DFT results

[PBE0] Cs2Ge2O3 [I213]: PBE0 band gap = 3.05 eV